Calculations on the dissociation of adsorbed IrO into adsorbed Ir and O on Ir(211) with rev-vdW-DF2 (remark: the barrier may be too low, as DFT didn't follow the whole path) yield an Ir-O bond length in the transition state (breaking bond) of 2.99 Å, a magnitude of the TS imaginary frequency with the slab atoms held fixed of 182 cm⁻¹, a net charge on the adsorbate at the saddle point (Bader partitioning) of -0.77 e and a ΔZPE‡ (forward) of -0.02 eV.